## aqueous [Sc(HO2)(OH)(H2O)4]⁺ ion, distorted pentagonal bipyramidal, singlet, ligand bound by 1 O and 1 OH, protonated at coordinated O; ligand, in any protonation state: peroxide
ωB97M-V/SMD//B3LYP-D4 with no outer waters results
Wiberg bond order from Sc to the ligand's O: 0.55
Wiberg bond order from Sc to the ligand's OH: 0.28
Wiberg bond order from Sc to hydroxide: 0.80
lowest Wiberg bond order from Sc to water: 0.27
highest Wiberg bond order from Sc to water: 0.31